First-principles data

PdKRbBr4 (Pmmm) | PBEsol | Hill-averaged shear modulus G_H 6.61 GPa | VRH Young's modulus 16.64 GPa | isotropic Poisson ratio (VRH) 0.258 | longitudinal sound velocity v_l (polycrystalline) 2.323 km/s | isotropic aggregate V_S 1.326 km/s
TlCs4Br5 (I4) | PBEsol | Hill-averaged shear modulus G_H 5.59 GPa | VRH Young's modulus 14.61 GPa | c11 27.90 GPa | c12 7.93 GPa | c13 4.13 GPa
K2Na2SeTe (P4mm) | PET-OMAD-S (machine-learned potential) | Hill-averaged shear modulus G_H 10.60 GPa | VRH Young's modulus 26.70 GPa | c11 33.89 GPa | c12 5.84 GPa | c13 13.99 GPa | c33 31.45 GPa
HgZnMgCl6 (Cm) | rVV10 | Hill-averaged shear modulus G_H 9.56 GPa | VRH Young's modulus 25.59 GPa | maximum zone-centre vibrational frequency of the computational cell 295.9 cm⁻¹ | enthalpy of mixing ΔH_mix from the C2/m end members MgHg2Cl6 and MgZn2Cl6 7.430 meV atom⁻¹ | isotropic Poisson ratio (VRH) 0.338
K6OTe2 (Fm-3m) | MACE-MPA-0 (machine-learned potential) | Hill-averaged shear modulus G_H 8.42 GPa | VRH Young's modulus 20.52 GPa | c11 31.90 GPa | c12 2.34 GPa | c44 5.67 GPa | isotropic Poisson ratio (VRH) 0.220
SnPb3O (Pm-3m) | MACE-MPA-0 (machine-learned potential) | Hill-averaged shear modulus G_H 17.32 GPa | VRH Young's modulus 47.68 GPa | c11 98.31 GPa | c12 47.20 GPa | c44 13.29 GPa | isotropic Poisson ratio (VRH) 0.376
Co2YB2 (Fddd) | SevenNet-l3i5 (machine-learned potential) | Hill-averaged shear modulus G_H 48.76 GPa | VRH Young's modulus 133.1 GPa | isotropic Poisson ratio (VRH) 0.365 | longitudinal sound velocity v_l (polycrystalline) 6.066 km/s | isotropic aggregate V_S 2.799 km/s | Debye temperature from elastic constants 408.0 K
Cd5OSe4 (I-4m2) | PET-OMAD-S (machine-learned potential) | Hill-averaged shear modulus G_H 13.75 GPa | VRH Young's modulus 38.23 GPa | c11 87.89 GPa | c12 42.53 GPa | c13 51.93 GPa | c33 61.02 GPa
GaInB2N4 (I-42m) | PET-OMat-S (machine-learned potential) | Hill-averaged shear modulus G_H 134.5 GPa | VRH Young's modulus 334.7 GPa | c11 337.3 GPa | c12 144.0 GPa | c13 147.7 GPa | c33 420.8 GPa
SrO3 (Aea2) | MACE-MPA-0 (machine-learned potential) (remark: doubtful: it relaxed to a cell whose proportions differ from the given one's by over 8%) | Hill-averaged shear modulus G_H 19.18 GPa | VRH Young's modulus 52.08 GPa | isotropic Poisson ratio (VRH) 0.358 | longitudinal sound velocity v_l (polycrystalline) 4.768 km/s | isotropic aggregate V_S 2.245 km/s | Debye temperature from elastic constants 306.4 K
VTa2C2Si (I4mm) | PET-MAD-S 1.6 (machine-learned potential) | Hill-averaged shear modulus G_H 106.8 GPa | VRH Young's modulus 272.7 GPa | c11 385.5 GPa | c12 181.6 GPa | c13 82.01 GPa | c33 378.6 GPa
Au4Cu (I4/mmm) | EAM (force field) | Hill-averaged shear modulus G_H 31.95 GPa | VRH Young's modulus 89.66 GPa | c11 208.4 GPa | c12 118.3 GPa | c13 144.0 GPa | c33 163.0 GPa
Mn4Fe3Ni (P4/mmm) | MACE-MPA-0 (machine-learned potential) | Hill-averaged shear modulus G_H 76.47 GPa | VRH Young's modulus 189.9 GPa | c11 163.7 GPa | c12 94.80 GPa | c13 104.8 GPa | c33 166.0 GPa
MoTi3CN (Imm2) | MACE-MPA-0 (machine-learned potential) | Hill-averaged shear modulus G_H 91.89 GPa | VRH Young's modulus 233.8 GPa | isotropic Poisson ratio (VRH) 0.272 | longitudinal sound velocity v_l (polycrystalline) 7.185 km/s | isotropic aggregate V_S 4.021 km/s | Debye temperature from elastic constants 567.7 K
NbHf3CN3 (Pmm2) | PBEsol | Hill-averaged shear modulus G_H 177.6 GPa | VRH Young's modulus 440.5 GPa | isotropic Poisson ratio (VRH) 0.241 | longitudinal sound velocity v_l (polycrystalline) 6.461 km/s | isotropic aggregate V_S 3.776 km/s | Debye temperature from elastic constants 554.4 K
niobium trialuminide (R-3m) | PET-OMAD-S (machine-learned potential) | Hill-averaged shear modulus G_H 42.19 GPa | VRH Young's modulus 112.4 GPa | c11 134.9 GPa | c12 100.4 GPa | c44 75.61 GPa | maximum zone-centre vibrational frequency of the computational cell 322.1 cm⁻¹
Si3Ge2Sn (I-4m2) | vdW-DF3-opt2 | Hill-averaged shear modulus G_H 46.43 GPa | VRH Young's modulus 114.1 GPa | c11 140.7 GPa | c12 23.01 GPa | c13 46.52 GPa
CuBa2LiO4 (P4/mmm) | optB88-vdW | Hill-averaged shear modulus G_H 39.10 GPa | VRH Young's modulus 102.1 GPa | c11 176.3 GPa | c12 32.00 GPa | c13 50.29 GPa | c33 172.5 GPa
WAl2O6 (P-31m) | PET-MAD-S 1.6 (machine-learned potential) | Hill-averaged shear modulus G_H 173.2 GPa | VRH Young's modulus 424.0 GPa | c11 462.6 GPa | c12 139.9 GPa | c13 168.8 GPa | c33 424.0 GPa
RbCsTeF4Br2 (I-4m2) | HSE06 | Hill-averaged shear modulus G_H 3.71 GPa | VRH Young's modulus 10.10 GPa | maximum zone-centre vibrational frequency of the computational cell 485.1 cm⁻¹ | enthalpy of mixing ΔH_mix from the I4/mmm end members Rb2TeF4Br2 and Cs2TeF4Br2 2.569 meV atom⁻¹ | isotropic Poisson ratio (VRH) 0.360 | longitudinal sound velocity v_l (polycrystalline) 2.205 km/s
SnCa2Se2S (Imm2) | MACE-MPA-0 (machine-learned potential) | Hill-averaged shear modulus G_H 27.01 GPa | VRH Young's modulus 68.49 GPa | isotropic Poisson ratio (VRH) 0.268 | longitudinal sound velocity v_l (polycrystalline) 4.569 km/s | isotropic aggregate V_S 2.573 km/s | Debye temperature from elastic constants 286.3 K
ZnCd4S2Te3 (R3m) | Stillinger-Weber (force field) | Hill-averaged shear modulus G_H 24.48 GPa | VRH Young's modulus 62.99 GPa | c11 81.23 GPa | c12 31.93 GPa | c13 31.36 GPa | c33 91.37 GPa
Cs4TeSe (P4/mmm) | vdW-DF-cx | Hill-averaged shear modulus G_H 4.04 GPa | VRH Young's modulus 11.08 GPa | c11 19.34 GPa | c12 13.45 GPa | c13 10.29 GPa
alpha-anhydrous cadmium sulfate (Pmn2_1), pressurized to 4 GPa | r²SCAN | Hill-averaged shear modulus G_H 34.18 GPa | VRH Young's modulus 92.07 GPa | isotropic Poisson ratio (VRH) 0.347 | longitudinal sound velocity v_l (polycrystalline) 5.425 km/s | isotropic aggregate V_S 2.628 km/s
ZrAuAg4 (P6/mmm) | SevenNet-l3i5 (machine-learned potential) | Hill-averaged shear modulus G_H 22.86 GPa | VRH Young's modulus 63.25 GPa | c11 137.8 GPa | c12 80.91 GPa | c13 50.92 GPa | c33 172.4 GPa
Zn2RhCa (R3m) | PET-MAD-S 1.6 (machine-learned potential) | Hill-averaged shear modulus G_H 28.44 GPa | VRH Young's modulus 74.26 GPa | c11 146.2 GPa | c12 72.74 GPa | c13 17.54 GPa | c33 96.60 GPa
Zn2Cd2STe3 (P3m1) | PET-OMAD-S (machine-learned potential) | Hill-averaged shear modulus G_H 16.36 GPa | VRH Young's modulus 43.88 GPa | c11 62.78 GPa | c12 36.22 GPa | c13 32.06 GPa | c33 92.37 GPa
Rh2Ti2AsP (P-4m2) | SevenNet-0 (machine-learned potential) | Hill-averaged shear modulus G_H 17.83 GPa | VRH Young's modulus 51.44 GPa | c11 175.8 GPa | c12 132.2 GPa | c13 137.2 GPa | c33 177.0 GPa
Ga3PtSr (I4mm) | PET-OMAD-S (machine-learned potential) | Hill-averaged shear modulus G_H 28.52 GPa | VRH Young's modulus 75.72 GPa | c11 104.6 GPa | c12 42.28 GPa | c13 62.98 GPa | c33 123.9 GPa
WTi (P4/nmm) | PET-OMAD-S (machine-learned potential) | Hill-averaged shear modulus G_H 51.47 GPa | VRH Young's modulus 139.6 GPa | c11 256.6 GPa | c12 135.9 GPa | c13 126.5 GPa | c33 190.1 GPa
TiTaGe2Si2 (C2) | PET-OMAD-S (machine-learned potential) | Hill-averaged shear modulus G_H 107.2 GPa | VRH Young's modulus 259.3 GPa | isotropic Poisson ratio (VRH) 0.210 | longitudinal sound velocity v_l (polycrystalline) 6.032 km/s | isotropic aggregate V_S 3.656 km/s | Debye temperature from elastic constants 489.4 K
Ga4SiGeS2 (I-4) | MACE-MPA-0 (machine-learned potential) | Hill-averaged shear modulus G_H 25.23 GPa | VRH Young's modulus 66.41 GPa | maximum zone-centre vibrational frequency of the computational cell 314.5 cm⁻¹ | enthalpy of mixing ΔH_mix from the I-42d end members Ga2GeS and Ga2SiS -2.795 meV atom⁻¹ | isotropic Poisson ratio (VRH) 0.316 | longitudinal sound velocity v_l (polycrystalline) 4.760 km/s